Computed values

At the r2SCAN+rVV10 level, Sn4Cd4Te3Se5 [Cmm2] (on the lattice of Sn4Zn4Te3Se5) shows a mean NN distance of 2.758 Å and an avg. NN distance at the Cd site (8 neighbors) of 2.902 Å. According to r2SCAN, VFe3 [I4/mmm] (on the lattice of VPt3) (remark: doubtful) has a mean NN distance of 2.730 Å and an avg. NN distance at the Fe site (12 neighbors) of 2.752 Å. According to r2SCAN, GaFeTi [I4mm, tetragonal] (constrained to the VFeGa lattice) has a mean NN distance of 2.435 Å and an avg. NN distance at the Ti site (13 neighbors) of 2.669 Å. According to r2SCAN, ordered ScIn0.5Ga0.5O3 [R3, rhombohedral] (+1.5% strain along [11-20], no Poisson relaxation) has a mean NN distance of 2.038 Å, a shortest Sc–neighbor distance in the first coordination shell of 2.065 Å and a longest Sc bond length in the first coordination shell of 2.212 Å.